Simulation summary

When a-Al0.405La0.36Si0.165Ti0.07O1.62 is calculated with hybrid DFT (HSE06) (remark: a learned potential made the glass), the theoretical gap with tail states is 5.18 eV.
When a-Nb0.5Hf0.25La0.25O2.12 is calculated with r2SCAN+rVV10 (remark: a learned potential made the glass), the density is 6.098 g/cm³, the Young's modulus is 90.9 GPa, the mean coordination of the cations is 6.31, the mean bond length is 2.169 Å and the formation energy is -3.31 eV/atom.
We ran r2SCAN+rVV10 on a-Ge0.5Si0.11Sb0.09S0.3 (remark: a learned potential made the glass) and found that its density is 4.048 g/cm³, its Young's modulus is 46.0 GPa, its mean coordination is 3.32, its mean bond length is 2.422 Å and its formation energy is -0.0944 eV/atom.
When amorphous Ge29As22Sb19Te30 is calculated with r2SCAN with HSE06's shift (remark: a learned potential made the glass), the refractive index at 1550 nm is 4.976.
When a-Ga0.54Ge0.26W0.2O1.93 is calculated with r2SCAN+rVV10 (remark: a learned potential made the glass), the density is 4.953 g/cm³, the Young's modulus is 59.8 GPa, the mean coordination of the cations is 4.55, the mean bond length is 1.845 Å and the formation energy is -1.95 eV/atom.
When a-Ge0.18Se0.148S0.672 is calculated with a learned potential, the density is 2.575 g/cm³, the number density is 33.51 atoms/nm³ and the mean coordination is 2.364.
When amorphous As22Ge9Ga7S62 is calculated with a learned potential, the density is 2.899 g/cm³, the number density is 36.54 atoms/nm³ and the mean coordination is 2.569.
We ran r2SCAN with HSE06's shift on a-Hf0.57Al0.23Mg0.2O1.69 (remark: a learned potential made the glass) and found that its theoretical Tauc gap is 5.67 eV and its refractive index at 633 nm is 1.934.
When a-Zr0.59Ti0.23Bi0.18O1.91 is calculated with r2SCAN+rVV10 (remark: a learned potential made the glass), the density is 5.916 g/cm³, the Young's modulus is 111 GPa, the mean coordination of the cations is 6.20, the mean bond length is 2.130 Å and the formation energy is -3.22 eV/atom.
We ran r2SCAN with HSE06's shift on amorphous silicon aluminum yttrium oxynitride (Al/(Si+Al+Y) = 0.34, Y/(Si+Al+Y) = 0.13, N/(N+O) = 0.4) (remark: a learned potential made the glass) and found that its theoretical Tauc gap is 4.88 eV and its refractive index at 633 nm is 1.841.
We ran DFT (r2SCAN) on a-Ge0.2As0.07Te0.34S0.39 (remark: a learned potential made the glass) and found that its static dielectric constant is 11.5.
We ran r2SCAN with HSE06's shift on a-Zr0.56Bi0.27Ti0.12Ge0.05O1.86 (remark: a learned potential made the glass) and found that its theoretical Tauc gap is 3.90 eV and its refractive index at 633 nm is 2.247.
We ran r2SCAN with HSE06's shift on a-Ga0.26Ge0.4Se0.34 (remark: a learned potential made the glass) and found that its refractive index at 1550 nm is 3.691.
We ran r2SCAN with HSE06's shift on a-Ge0.21Te0.29Se0.5 (remark: a learned potential made the glass) and found that its refractive index at 1550 nm is 2.897.
When a-Ge-Te-As-Sb (30 at.% Te, 20 at.% As and 20 at.% Sb, balance Ge) is calculated with r2SCAN+rVV10 (remark: a learned potential made the glass), the density is 5.547 g/cm³, the Young's modulus is 31.0 GPa, the mean coordination is 3.06, the mean bond length is 2.657 Å and the formation energy is 0.0835 eV/atom.
When amorphous Al68Ta27Hf5 oxide is calculated with DFT (r2SCAN) (remark: a learned potential made the glass), the static dielectric constant is 10.9.